Simulation summary

rev-vdW-DF2 on r2SCAN+rVV10 geometries gives one Si atom on suspended monolayer hexagonal BN with a hexavacancy of one ring (remark: barely checked against measurements) an energy released on binding the free atom at its most stable site of 6.65 eV and an energy of the deepest site relative to adsorption on the pristine sheet of -5.88 eV.
DFT (r2SCAN) gives an O atom (bonded to 1 In and 2 Ga; 2.62 Å from the defect) at an O vacancy holding one H (charge -1; as H on metal; the missing O was bonded to 2 In and 2 Ga; nearest metals Ga at 1.7 Å, Ga at 1.9 Å, In at 2.9 Å, In at 3.4 Å and In at 3.4 Å) in amorphous In-Ga-Zn oxide (In:Ga:Zn = 3:2:1) (remark: such values missed their lab check; a learned potential made the glass; it may ionize in a larger cell; metals trap two of the electrons, and in HSE06 such forms are almost never as stable as charge +1; includes a lasting rearrangement of the glass) a ¹⁷O NMR quadrupolar coupling parameter C_Q of 5.88 MHz and a quadrupolar asymmetry of 0.19.
r2SCAN+rVV10 gives the reaction N-H* + TiBr4 → N-TiBr3* + HBr (first ligand exchange) on TiN(111), with a full layer of NH in the places of the next N (0.93 nm² cell) a ΔE_ZPE of the intrinsic activation barrier (adsorbed state → TS) of -0.02 eV, a ZPE correction to the apparent activation barrier, measured from the separated reactants of -0.03 eV, a change in the pre-reaction adsorption energy on including ZPE of -0.01 eV and a ZPE(separated products) − ZPE(separated reactants) of -0.12 eV.
rev-vdW-DF2 gives Ru(acac)3* → Ru(CH3C(O)CHC(CH2)O)(acac)2* + H* on C2H5-modified Ru(0001) (C2H5 coverage 3.1 nm⁻²) (1.59 nm² cell, acac: acetylacetonate) (remark: this method missed its lab check on clean surfaces' barriers; any barrier to entering the layer is left out) an apparent activation energy relative to the gas-phase reactant of -2.13 eV.
r2SCAN+rVV10 predicts that the band of the bend of OH bonded to Si (the higher in wavenumber of 2 such; one mode per cell) at the reacting site after the step Hf-O-H* + InMe3 → Hf-O-InMe2* + CH4 (earlier: HfCl4 binds at O-H and loses Cl as HCl, then H2O replaces the grafted group's Cl with OH, releasing HCl (three times)) on hydroxylated α-cristobalite SiO2(101) (single silanols, 4.9 OH/nm²) (1.6 nm² cell) (remark: the product may have lower forms) has an assigned motion's contribution to the vibrational band of 68 %.
hybrid DFT (HSE06) gives an interstitial H atom near the interface of a Si3N4 layer on Si(111) (0.9 Å into the amorphous Si3N4 from interface 1, bonded to 1 N at charge +1, bonded to 1 N at charge -1) (remark: one site in one model; one charge is only metastable; the H stays a proton, with its electrons on the stack's own atoms; this method missed its lab check; includes rebonding) an unrelaxed charge transition level (0 → +1, initial-state geometry) with respect to the valence band top of Si of 0.18 eV, a structural relaxation energy after vertical charging, q = 0 to q = +1 of 1.71 eV and a 1D configuration coordinate offset ΔQ, charge states +1/0 of 11.1 amu^½ Å.
hybrid DFT (HSE06) gives a Cu substitutional on La (CuLa) in hexagonal La2O3 [P-3m1] (net spin 0 μB at charge 0 and 1 μB at charge -1) (remark: it has rearranged away from the named sites; the host also self-traps holes; such energies were too low in their lab check) a classical (Franck-Condon) emission energy for radiative hole capture at charge -1 of 0.30 eV and a vertical absorption energy for exciting a valence band electron to the defect at charge 0 of 2.79 eV.
LDA on r2SCAN+rVV10 geometries predicts that a shorted capacitor of tetragonal (P4mm) PbZr0.5Ti0.5O3 (001) between Ru(0001) electrodes (11 cation planes thick, ending in (Zr,Ti)O2, ordered alloy, hcp Ru strained to fit the film, abrupt single-domain model) (remark: the same calculation in r2SCAN+rVV10 missed its lab check; includes any change in the interface's bonding) has a ΔΦB for electrons (P away from electrode − P toward electrode) of 0.26 eV.
rev-vdW-DF2 on r2SCAN+rVV10 geometries predicts that one Ne atom in amorphous phase of Ga2O3 (at one cell's bottleneck, in a ring of 6 Ga and 6 O atoms, centred 0.73 Å from the nearest atom of the undisturbed glass, closest contact Ne to Ga 2.31 Å) (remark: not checked against measurements; a learned potential made the glass; bonds of the glass change; the barrier is only a lower bound for its path; one of the path's saddles is unconfirmed, so the barrier may be too low; a lower path may be missing) has a permeation energy barrier ΔE_perm (top of the easiest pathway through the glass, with the free gas as zero) of 3.07 eV and a diffusion energy barrier ΔE_diff (top of the easiest pathway through the glass, with the lowest-energy site as zero) of 2.75 eV.
hybrid DFT (HSE06) gives a Na substitutional on Mg (NaMg) in orthorhombic ordered Mg0.5Zn0.5O [Pmc21] (an ordered alloy, with the pure elements as reservoirs) (remark: not checked against measurements) a formation energy for EF in the middle of the band gap of 4.01 eV, an energetically most favorable charge state, Fermi level halfway between VBM and CBM of -1 e, a formation energy (charge +1, Fermi level at VBM) of 5.08 eV, a formation energy (charge 0, Fermi level at VBM) of 5.25 eV and a formation energy (charge -1, Fermi level at VBM) of 5.94 eV.
r2SCAN+rVV10 gives the reaction H2S(g) → S(surface) + H2(g) on initially bare Ag(111), after adsorbing 6.9 S per nm² (0.86 nm² cell) (remark: this method missed its lab check; a rebuilt layer, which a real surface needn't reach) a mean reaction energy between zero coverage and this coverage of -0.52 eV.
rev-vdW-DF2 predicts that an ordered monolayer of the alkene C8H3F5 (Si-H* + R-CH=CH2 → Si-CH2CH2R*, R = pentafluorophenyl) on Si(111), with one H on each top Si atom (3.13 molecules per nm², 2 per cell) (remark: not checked against measurements) has an energy change per molecule on reaction of the gas with the uncoated surface (negative if energy is released) of -1.71 eV and an areal reaction energy ΔE/A (uncoated surface and gas as reference, ΔE < 0 favorable) of -5.3 eV/nm².
ωB97M-V//ωB97X-D3(BJ) gives the gas-phase dissociative electron attachment e⁻ + Ru(acac)2(cod) → Ru(acac)(cod) + acac⁻ (acac: acetylacetonato, cod: 1,5-cyclooctadiene) (remark: not checked against measurements) a thermochemical onset at 0 K of 0.28 eV.
harmonic transition-state theory on RPBE//rev-vdW-DF2 gives the reaction N2O* → NO* + N* on Mo(110) precovered with 10.7 O per nm² (1.12 nm² cell) (remark: the layer rearranges into a higher form than its reference, and a lower one may exist; an adsorbed state may be short-lived; it may split as it lands; the layer has a lower arrangement that the search missed; the barrier may be far too high, as the path may not begin at the reactant's lowest pose; the barrier may be far too high, as the top wasn't joined to the reactant; no saddle, as the path falls straight to the products) a base-10 logarithm of the forward reaction rate constant in s⁻¹ at 200 °C of 8.4, a base-10 logarithm of the forward reaction rate constant in s⁻¹ at 300 °C of 9.4 and a base-10 logarithm of the forward reaction rate constant in s⁻¹ at 400 °C of 10.1.
DFT (r2SCAN) predicts that an O atom (neighbours Ga at 1.82 Å (which has 4 O), Ga at 1.87 Å (4 O), In at 2.24 Å (6 O); 2.72 Å from the defect) at an O vacancy holding one H (charge +1; as H on metal; the missing O was bonded to 2 Ga and 1 Zn; nearest metals Ga at 1.6 Å, Zn at 2.6 Å, Ga at 2.7 Å, Ga at 2.9 Å and Ga at 3.1 Å) in amorphous In-Ga-Zn oxide (In:Ga:Zn = 1:2:1) (remark: such values missed their lab check; a learned potential made the glass) has a ¹⁷O NMR quadrupolar coupling parameter C_Q of 5.40 MHz and a quadrupolar asymmetry of 0.47.
DD-r2SCAN gives an As-vacancy complex (VGe–AsGe) in Ge-I (net spin 0 μB at charge -1 and 1 μB at charge -2) (remark: the spin is unsure; depends on the cell's size; such values missed their lab check) a PL band width W(0 K) for electron capture by the -1 state of 0.05 eV and a PL FWHM (0 K, hole capture, initial charge -2) of 0.04 eV.
DFT (LDA) predicts that perovskite BaTiO3 with 1 La for Ba and 1 N for O in 8 formula units (lowest arrangement found, stress-free, space group Cm, pseudocubic axes a ≤ b ≤ c) (remark: the same calculation in PBEsol on the r2SCAN+rVV10 structure missed its lab check) has an ε∞ along a of 6.55, an optical dielectric constant along the b axis of 6.55 and an ε^∞_cc of 6.76.
DFT (r2SCAN) gives interstitial H in amorphous In-W oxide (In:W = 14:1) (charge +1, as a hydroxyl whose O is bonded to In at 2.22 Å, In at 2.24 Å, In at 2.26 Å, with the next O 2.04 Å from H) (remark: a learned potential made the glass; this method's wavenumbers just missed their lab check) a harmonic O-H stretching frequency of 3587 cm^-1, a bond length d(O-H) of 0.973 Å and a QTAIM charge of H of 0.58 e.
PBEsol on r2SCAN+rVV10 geometries predicts that a slab model of the monoclinic ZrO2 (-111) surface (P21/c, free-standing, 6 cation layers) (bare, doped with 1 Sr for Zr and 1 O vacancy per 44 Å² cell, dopants in the second cation layer) (remark: the same calculation in r2SCAN+rVV10 missed its lab check; includes a move of the O vacancy to the surface) has a strontium segregation energy relative to the mid-slab position, negative values favorable of -0.776 eV per Sr.
B3LYP-D4/C-PCM gives the first transition state in the aqueous cleavage of the Si-N bond of Si(CH3)2(NH2)-NHSiH3 (a cluster model of SiCN) by H3PO4 with H3O⁺ (3 further explicit waters, etchant at 1 mol/L, its parts already together, associative path; at this point: Si-O forms) (remark: the vibrations don't confirm a saddle) a Si–N_LG distance (LG: leaving group) of 1.732 Å, an imaginary frequency magnitude of 20 cm^-1, an interatomic distance r(Si-O) for the developing bond of 2.922 Å and a ∠(incoming group···central atom–leaving group) of 74 °.
PBEsol ΔSCF on r2SCAN+rVV10 geometries gives a C atom (in C5HF6O2, which has no bond to the surface; bonded to 3 F and C; one of 2 alike) of reacted hexafluoroacetylacetone (enol) (split into C5HF6O2 (with no bond to the surface) and H (on N)) on GaN(0001) slab with a mixed top termination of 75% Ga–NH2 and 25% Ga–NH3 (coverage 0.95 per nm²) (remark: not checked against measurements; the slab has an unscreened polarization field; other products may be lower) a C 1s BE shift relative to the free Hhfac molecule (C bonded to 3 F and C), 2-atom average of -2.88 eV.
RPBE//rev-vdW-DF2 predicts that the reaction AlCl3* → AlCl2* + Cl* on Al/Sc-terminated Al3Sc(111) precovered with 2.5 acac per nm² (2.03 nm² cell, acac: acetylacetonate) (remark: the layer rearranges into a higher form than its reference, and a lower one may exist; the barrier may be too high, as the path starts above the reactants' lowest state) has an ETS − EIS, with the adsorbed reactant as initial state of 0.10 eV.
ωB97M-V//ωB97X-D3(BJ) predicts that the homogeneous gas-phase step Sb(N(CH3)2)3 + CH3 ⟶ CH4 + Sb(CH3NCH2)(N(CH3)2)2 has an Eckart tunneling correction factor for the highest transition state at 100 °C of 4.2, an Eckart tunneling correction factor for the highest transition state at 200 °C of 2.4, an Eckart tunneling correction factor for the highest transition state at 300 °C of 1.8 and an Eckart tunneling correction factor for the highest transition state at 400 °C of 1.5.
LAK on r2SCAN geometries predicts that cubic BN (F-43m) with Se on 6.25% of the N sites (5.3×10²¹ cm⁻³) (periodic array of neutral dopants, at the undoped r2SCAN lattice, no spin-orbit coupling) (remark: not checked against measurements) has a number of free electrons per dopant atom of 1.